At the r²SCAN+rVV10 and r²SCAN level, DyAgTe2 (space group P-421m) shows a strongest Raman line of 130 cm-1, a strongest Raman line percent of area of 49, a strongest Raman line efficiency of 3000 ×10⁻⁹ per cm per sr, a total Raman efficiency of 6000 ×10⁻⁹ per cm per sr and a mean electronic permittivity of 9.95.

According to r²SCAN+rVV10 and r²SCAN, Ca2MgSb2 (space group Cmc21) has a strongest Raman line of 80 cm-1, a strongest Raman line percent of area of 30, a strongest Raman line efficiency of 1900 ×10⁻⁹ per cm per sr, a total Raman efficiency of 6400 ×10⁻⁹ per cm per sr and a mean electronic permittivity of 9.24.

At the r2SCAN level, Be4Si2O7(OH)2 (space group Cmc21) shows a strongest Raman line of 3686 cm-1, a strongest Raman line percent of area of 20, a strongest Raman line efficiency of 18 ×10⁻⁹ per cm per sr, a total Raman efficiency of 91 ×10⁻⁹ per cm per sr and a mean electronic permittivity of 2.57.

At the r²SCAN+rVV10 and r²SCAN level, HgIn4P4S (space group R3m) shows a strongest Raman line of 167 cm-1, a strongest Raman line percent of area of 39, a strongest Raman line efficiency of 2100 ×10⁻⁹ per cm per sr, a total Raman efficiency of 5500 ×10⁻⁹ per cm per sr and a mean electronic permittivity of 9.48.

At the r²SCAN+rVV10 and r²SCAN level, tungsten diselenide (space group P63mc) shows a strongest Raman line of 255 cm-1, a strongest Raman line percent of area of 74, a strongest Raman line efficiency of 2600 ×10⁻⁹ per cm per sr, a total Raman efficiency of 3500 ×10⁻⁹ per cm per sr and a mean electronic permittivity of 11.61.

According to r2SCAN, Mg2CdZnO4 (space group I-42m) has a strongest Raman line of 485 cm-1, a strongest Raman line percent of area of 53, a strongest Raman line efficiency of 86 ×10⁻⁹ per cm per sr, a total Raman efficiency of 160 ×10⁻⁹ per cm per sr and a mean electronic permittivity of 3.69.

According to r2SCAN, AgZn3InS5 (space group P1) has a strongest Raman line of 242 cm-1, a strongest Raman line percent of area of 9, a strongest Raman line efficiency of 170 ×10⁻⁹ per cm per sr, a total Raman efficiency of 1900 ×10⁻⁹ per cm per sr and a mean electronic permittivity of 5.78.

At the r2SCAN level, strontium hexafluoroarsenate (space group I-42d) shows a strongest Raman line of 653 cm-1, a strongest Raman line percent of area of 47, a strongest Raman line efficiency of 34 ×10⁻⁹ per cm per sr, a total Raman efficiency of 71 ×10⁻⁹ per cm per sr and a mean electronic permittivity of 1.76.

At the r2SCAN level, SrNbAsO6 (space group P312) shows a strongest Raman line of 671 cm-1, a strongest Raman line percent of area of 43, a strongest Raman line efficiency of 320 ×10⁻⁹ per cm per sr, a total Raman efficiency of 740 ×10⁻⁹ per cm per sr and a mean electronic permittivity of 3.79.

According to r2SCAN, GaPO2S2 (space group C2) has a strongest Raman line of 308 cm-1, a strongest Raman line percent of area of 44, a strongest Raman line efficiency of 390 ×10⁻⁹ per cm per sr, a total Raman efficiency of 880 ×10⁻⁹ per cm per sr and a mean electronic permittivity of 3.66.

According to r²SCAN+rVV10 and r²SCAN, AsOF (space group Cc) has a strongest Raman line of 480 cm-1, a strongest Raman line percent of area of 38, a strongest Raman line efficiency of 210 ×10⁻⁹ per cm per sr, a total Raman efficiency of 560 ×10⁻⁹ per cm per sr and a mean electronic permittivity of 2.97.

At the r²SCAN+rVV10 and r²SCAN level, MgCdZn2Se4 (space group I-42m) shows a strongest Raman line of 74 cm-1, a strongest Raman line percent of area of 40, a strongest Raman line efficiency of 110 ×10⁻⁹ per cm per sr, a total Raman efficiency of 280 ×10⁻⁹ per cm per sr and a mean electronic permittivity of 5.77.